First-principles data

## α-cristobalite SiO2(101) with 4.9 single Si-OH groups per nm², reaction O-H* + VOCl3 → O-VCl3(OH)* (addition across a double bond), surface supercell of 1.63 nm²
HSE06-D3(BJ)//r2SCAN+rVV10 results
remark: not checked against measurements; a lower path may exist
ΔE‡ (from the adsorbed state): 1.09 eV
relative energy of the transition state (zero = separated reactants): 0.54 eV
reverse barrier height Eb,rev: 0.65 eV
overall reaction barrier, maximum energy rise from any state to a subsequent state: 1.09 eV

## amorphous HfO2 with 6.7 OH per nm², then modified (added HCl: 0.8 per nm²), recoil ejection of Cl from the surface, T = 0 K, cell area A = 1.19 nm², outward recoil ⊥ surface, Cl bound to 1 surface Hf, height −1.27 Å relative to the topmost atom
r²SCAN results
remark: a learned potential made the glass; on a coarse k-mesh that may miss the band edges
calculated electronic band gap of the surface slab before the recoil impulse: 4.23 eV